At the ωB97M-V//ωB97X-D3(BJ) level, gaseous OsO2F (name: fluorodioxoosmium) (remark: spin-contaminated) shows a change in the cation's energy on relaxing from the neutral's geometry of -0.37 eV.
According to DFT (r2SCAN), an O atom (bonded to 2 In and 1 Zn; 3.19 Å from the defect) at an O vacancy holding one H (charge +1; as H on metal; the missing O was bonded to 1 Ga and 3 Zn; nearest metals Ga at 1.7 Å, Zn at 2.1 Å, Zn at 2.4 Å, Zn at 2.8 Å and Zn at 3.3 Å) in amorphous mixed oxide of indium, gallium and zinc in the atomic proportions 1:3:6 (remark: not checked against measurements; a learned potential made the glass; without the cell's charged background, about 0.2 eV higher per unit of positive charge; with the core hole its sign may differ) has an initial-state O 1s binding-energy shift (relative to its element's mean in the defect-free film) of 0.04 eV and an initial-state O 1s binding-energy shift (relative to the same atom without the defect) of 0.25 eV.
At the r2SCAN+rVV10 level, NO-for-Se substitution in a suspended 2H-WSe2 monolayer shows a most stable charge with Fermi level in mid gap of 0.00 e.
At the harmonic transition-state theory on rev-vdW-DF2 level, SiClI(ads) → SiI(ads) + Cl(ads) on Si-terminated C54-phase TiSi2(111) (remark: this method missed its lab check on barriers; no saddle was found on the path) shows a log10 of the forward rate constant in s⁻¹ (200 °C) of 7.8, a log10 of the forward rate constant in s⁻¹ (300 °C) of 8.8, a log10 of the forward rate constant in s⁻¹ (400 °C) of 9.5 and a log10 of the backward rate constant in s⁻¹ (300 °C, per site at unit coverages) of 9.6.
At the PBE0-D3(BJ)/SMD//B3LYP-D4 with 12 explicit outer waters level, the aqueous half-reaction [SnCl3(OH)(H2O)2] + 2 e⁻ ⇌ [SnCl3(OH)]²⁻ + 2 H2O (remark: the method's mean absolute error on like measurements is 0.19 V; a species often fell apart among outer waters) shows a standard reduction potential vs SHE of 0.04 V.
At the rev-vdW-DF2 level, the BH3/Ir(211) adsorption system (remark: some starts fell apart, so it may be short-lived) shows a zero-point energy change on adsorption of 0 eV, a net Bader charge on the adsorbate of -0.06 e, a work function change on adsorption (one adsorbate per 1.09 nm²) of -0.18 eV and a highest harmonic wavenumber of the adsorbate of 1955 cm-1.
According to r2SCAN + T-matrix and Boltzmann transport, a molybdenum-for-hafnium substitution in monoclinic hafnium(IV) oxide (P2_1/c) (+2 charge state, 1 × 10²⁰ defects per cm³, at 300 K within the relaxation time approximation, excluding scattering by free carriers) (remark: this method missed its lab check on dopants that give free carriers; the defect's scattering is probably a little low; the host's anharmonic force constants fit less well than usual) has a phonon frequency (below which 50% of the heat is carried) of 2.2 THz and a phonon mean free path (below which 50% of the heat is carried) of 41 nm.
At the RPBE//rev-vdW-DF2 level, Ru(CO)4(a) → Ru(CO)3(a) + CO(a) on hydrogen-precovered ruthenium (0001) at 3.9 H nm⁻² (cell cross-section 1.02 nm^2) (remark: the search may have missed a lower arrangement of the layer; an earlier saddle may be higher; the clean surface's value is doubtful; the top lies below the separated reactants or products) shows an energy of the transition state less that on the clean surface, both relative to the gas of 0.17 eV.
According to scalar-relativistic r2SCAN, an isolated pair of neutral Cd and I atoms (lowest electronic state found, the interaction energy over the bare nuclei's repulsion) (remark: not checked against measurements) has a screening function (2.4 Å apart) of -7.02e-05 and a screening function (2.6 Å apart) of -0.000103.
According to DFT (r2SCAN), an In atom (bonded to 5 O; 3.24 Å from the defect) at an O vacancy holding one H (charge +1; as H on metal; the missing O was bonded to 4 In; nearest metals In at 2.2 Å, In at 2.2 Å, In at 2.4 Å, In at 2.6 Å and In at 3.6 Å) in amorphous In2O3 (remark: not checked against measurements; a learned potential made the glass; includes a lasting rearrangement of the glass; without the cell's charged background, about 0.2 eV higher per unit of positive charge; with the core hole its sign may differ) has an initial-state In 1s binding-energy shift (relative to its element's mean in the defect-free film) of 0.35 eV and an initial-state In 1s binding-energy shift (relative to the same atom without the defect) of 0.20 eV.
According to HSE06-D3(BJ)//r2SCAN+rVV10, the reaction Zn(CH3)2(g) + H* → ZnCH3* + CH4(g) (exchange with a surface group; the molecule's C atom bonds to the surface group's H atom, and the rest of the molecule stays on the surface) at a surface P atom on H-covered In0.5Ga0.5P(001)-2×2 (one H on each dimer, 1.28 nm² cell) (remark: not checked against measurements; one random arrangement of the alloy) has an adsorption energy before reaction (negative if bound) of -0.71 eV, a reaction energy (from the separated reactants to the separated products) of -1.29 eV, a reaction energy (from the separated reactants to the adsorbed products, before desorption) of -1.43 eV and a desorption energy of the gaseous product of 0.14 eV.
At the DFT-LDA level, Mg/Ta co-substituted wurtzite AlN with cation-site fractions of 8.33% Mg and 4.17% Ta (zero stress, one Al42Mg4Ta2N48 special quasirandom structure (SQS)) (remark: the same calculation in r2SCAN+rVV10 missed its lab check) shows an optical permittivity perpendicular to c of 4.67 and an optical permittivity along c of 4.93.
At the PBE0-D3(BJ)//ωB97X-D3(BJ) level, the addition MoO2F2(g) + H2O(g) → MoO(OH)2F2(g) (remark: not checked against measurements) shows an activation enthalpy at 298 K (from separated reactants, singlet path) of 51.5 kJ/mol.
According to HSE06 on r2SCAN geometries, hexagonal SiC (carborundum) (P6_3mc) (4H, equibiaxial tensile strain in the (0001) plane, out-of-plane stress relaxed) (remark: on a coarse k-mesh that may miss the band edges) has a band gap (at r2SCAN's highest stress) of 1.02 eV.
At the scalar-relativistic LDA level, the isolated neutral In–Hf diatomic system (lowest-energy spin-unrestricted solution found) (remark: unlike r2SCAN's) shows a net number of unpaired spins (1.6 Å apart) of 1.
At the B2GP-PLYP-D3(BJ)//ωB97X-D3(BJ) level, the gas-phase dissociative ionization e⁻ + CH2OMe → CH3OCH⁺ + H + 2 e⁻ (parent molecule: methoxymethyl radical) (remark: not checked against measurements) shows a thermochemical threshold energy at 0 K of 11.54 eV.
At the PBEsol ΔSCF on r2SCAN geometries level, an O atom (bonded to 1 Ti at 1.91 Å and 2 Zr at 2.07 to 2.14 Å; bonded to the added Ti; 4.3 Å into the monoclinic ZrO2(010) from the electrode's outer plane) at Ti on Zr's site (3.0 Å into the monoclinic ZrO2(010) from the electrode's outer plane) in a stack of TiN(001)/m-ZrO2(010)/TiN(001) (+5.5 O/nm²) (remark: atoms' shifts narrowly missed their lab check; one small model of the interface; the shift's zero is unsure by a few tenths of an eV) shows a core-level O 1s binding-energy shift (relative to the mean line 3 to 5.5 Å from the metal in the monoclinic ZrO2(010) without the defect) of -0.39 eV, an initial-state part of the O 1s shift (relative to the mean line 3 to 5.5 Å from the metal in the monoclinic ZrO2(010) without the defect) of -0.11 eV and a final-state (screening) part of the O 1s shift (relative to the mean line 3 to 5.5 Å from the metal in the monoclinic ZrO2(010) without the defect) of -0.28 eV.
According to scalar-relativistic MP2, the isolated neutral Si–Zn diatomic system (lowest state found, referenced to the free atoms) (remark: not checked against measurements) has an interaction energy (1.1 Å apart) of 39.89 eV, an interaction energy (1.2 Å apart) of 26.41 eV, an interaction energy (1.3 Å apart) of 17.54 eV, an interaction energy (1.4 Å apart) of 11.46 eV, an interaction energy (1.5 Å apart) of 7.289 eV and an interaction energy (1.6 Å apart) of 4.412 eV.
At the DFT (r2SCAN) level, an antimony-for-hafnium substitution in monoclinic HfZrO4 (hafnium zirconate) (Pc) (polar orthorhombic, layer-by-layer Hf/Zr ordering on (001), defect charge -1) (remark: such values missed their lab check, which had only other elements) shows an initial-state Zr 3d binding-energy shift from the perfect crystal (one atom 4.0 Å from the defect's centre) of -0.26 eV.
At the hybrid DFT (HSE06) level, interstitial oxygen in monoclinic zirconium(IV) oxide (P2_1/c) (charge +1, spin 1/2, about C1 symmetry, nucleus: O with 3 Zr at 2.07 to 2.15 Å and 1 O at 2.24 Å, 2.24 Å from the atom with the most spin) (remark: this charge is never the stable one) shows a principal ¹⁷O hyperfine value (smallest in size) of -0.40 MHz, a principal ¹⁷O hyperfine value (middle in size) of -0.67 MHz, a principal ¹⁷O hyperfine value (largest in size) of -84.6 MHz and a core-polarization part of the isotropic ¹⁷O hyperfine coupling of 24.0 MHz.
At the r2SCAN+rVV10 level, one Ar atom in amorphous SiO2 of ordinary density, built by bond switching (at one cell's bottleneck, in a ring of 7 Si and 7 O atoms, centred 2.33 Å from the nearest atom of the undisturbed glass, closest contact Ar to O 2.58 Å) (remark: this method missed its lab check on average over such films; the glass is a bond-switching model) shows a barrier to permeation (highest point of the easiest path through the glass, relative to the free gas) of 0.86 eV, a barrier to diffusion (highest point of the easiest path through the glass, relative to the lowest site) of 1.13 eV and a zero-point correction to the barrier to permeation of 0.03 eV.
At the hybrid DFT (HSE06) level, a hafnium-for-tin substitution in cassiterite (tin(IV) oxide) (ground-state configuration in each charge state) (remark: not checked against measurements) shows a relaxation volume (charge 0) of 2.0 Å³, a slope of the formation energy with tensile biaxial strain in the (001) plane (charge 0) of -27 meV/% and a slope of the formation energy with tensile strain under uniaxial stress along [100] (charge 0) of -6 meV/%.
At the harmonic transition-state theory on rev-vdW-DF2 level, the decomposition of adsorbed SiClN(C(CH3)(NCH(CH3)2))(CH(CH3)2) to adsorbed N,N'-diisopropylacetamidinate and adsorbed SiCl on the silicon-terminated (111) surface of CoSi2 (iPr-amd: N,N'-diisopropylacetamidinate) (remark: this method missed its lab check on barriers) shows a log10 of the forward rate constant in s⁻¹ (200 °C) of 0.2, a log10 of the forward rate constant in s⁻¹ (300 °C) of 2.4, a log10 of the forward rate constant in s⁻¹ (400 °C) of 4.0 and a log10 of the backward rate constant in s⁻¹ (300 °C, per site at unit coverages) of 3.4.
At the HSE06 on r2SCAN geometries level, an O atom (bonded to 2 In and 1 Ga; to 3 In and 1 Ga without the defect; 1.78 Å from the defect) at interstitial H (charge -1; as a hydroxyl; nearest metals In at 2.6 Å, In at 2.6 Å, In at 2.7 Å, Ga at 2.8 Å and In at 2.8 Å) in amorphous mixed oxide of indium, gallium and zinc in the atomic proportions 2:2:1 (remark: such values missed their lab check; a learned potential made the glass; it may ionize in a larger cell; metals trap two of the electrons, and in HSE06 such forms are almost never as stable as charge +1) shows a quadrupole coupling C_Q of ¹⁷O of 4.20 MHz.
At the ωB97M-V//r2SCAN+rVV10 level, the reaction O-H* + HfCp(NMe2)3 → O-Hf(NMe2)3* + CpH (HfCp(NMe2)3 = (cyclopentadienyl)tris(dimethylamido)hafnium) on OH- and NH-terminated β-Si3N4(0001) (6.0 OH/nm², 6.0 NH/nm²) (simulation cell cross-section 1.50 nm²) (remark: not checked against measurements; the gaseous product is hardly bound there; the slab has a lower form) shows a reaction energy (from the separated reactants to the adsorbed products) of -0.29 eV.
At the DFT (r2SCAN) level, a Ga atom (bonded to 5 O; to 4 O without the defect; 3.61 Å from the defect) at interstitial H (charge +1; as a hydroxyl; nearest metals Ga at 2.4 Å, Ga at 2.5 Å, Ga at 2.8 Å, Ga at 2.8 Å and In at 3.2 Å) in amorphous mixed oxide of indium, gallium and zinc in the atomic proportions 2:3:1 (remark: such values missed their lab check; a learned potential made the glass) shows a quadrupole coupling C_Q of ⁷¹Ga of -23.4 MHz and a field-gradient asymmetry η of 0.67.
According to DFT (r2SCAN), the hop of a host Al atom into an adjacent Al vacancy in orthorhombic HfAl (Cmcm) (jump vector (1, 0, 0) in fractional coordinates, jump length 3.25 Å) (remark: not checked against measurements) has an energy barrier of 1.69 eV.
According to LC-ωPBE-D3(BJ)/SMD//B3LYP-D4, the aqueous cleavage of the Ti-N bond of Ti(OH)3-NHTi(OH)3 (a cluster model of the oxidised surface of a nitride of Ti) by HF with H3O⁺ (3 further explicit waters, etchant at 1 mol/L, its parts already together, a path on which the metal first binds the new group) (remark: this method missed its lab check; the change with temperature is unreliable; the metal has fewer neighbors than in many solids, so may react far more easily than its film; the metal may hold too few waters; ωB97M-V's barriers on metals are below measured ones; forms with a further bridge, which can be much lower, were left out) has a log10 of the Eyring rate per bond in s⁻¹ (80 °C, 1 mol/L of preassociated etchant) of 8.9.
At the LAK on r2SCAN geometries level, an O atom (bonded to 4 In; 3.60 Å from the defect) at an O vacancy (charge 0; the missing O was bonded to 4 In; nearest metals In at 2.2 Å, In at 2.2 Å, In at 2.4 Å, In at 2.4 Å and In at 3.1 Å) in amorphous mixed oxide of indium, gallium and zinc in the atomic proportions 4:2:3 (remark: such values missed their lab check; a learned potential made the glass) shows a quadrupole coupling C_Q of ¹⁷O of 3.05 MHz.
According to PBEsol + Boltzmann transport with a constant relaxation time, hcp elemental magnesium (P6_3/mmc) (after r2SCAN structural relaxation) (remark: the same calculation in r2SCAN missed its lab check on Hall coefficients for a constant mean free path; a component's sign depends on the scattering that is assumed) has an ordinary weak-field Hall coefficient at 295 K (negative if electron-like) (field along a) of -0.378 ×10⁻¹⁰ m³/C, an ordinary weak-field Hall coefficient at 295 K (negative if electron-like) (field along c) of -0.728 ×10⁻¹⁰ m³/C and an ordinary weak-field Hall coefficient at 295 K (negative if electron-like) (averaged over directions) of -0.494 ×10⁻¹⁰ m³/C.
At the r2SCAN+rVV10 level, a single Cu adatom on bare AlN(10-10) shows a distance to the nearest N atom (at its lowest site) of 1.90 Å, a height above the clean surface's outermost atom (at its lowest site) of 1.51 Å, a Bader charge (at its lowest site) of -0.11 e and a magnitude of its Hirshfeld spin moment (at its lowest site) of 0.54 μB.
According to LAK on r2SCAN geometries, the P63mc phase of ZnO incorporating 1.2×10²¹ Nb atoms per cm³ in place of 2.78% of its Zn atoms (periodic array of neutral dopants, at the undoped r2SCAN lattice, site symmetry m, no spin-orbit coupling) (remark: not checked against measurements; another form is close in energy, and other methods may prefer it) has a shift of the valence band edge on doping (aligned at the host's cores) of -0.027 eV, a spectral weight kept by the valence band edge of 86 %, a share of the valence band edge on Nb of 0.1 %, a spin splitting of the valence band edge (minority minus majority) of 0.004 eV, a shift of the conduction band edge on doping (aligned at the host's cores) of 0.008 eV and a spectral weight kept by the conduction band edge of 97 %.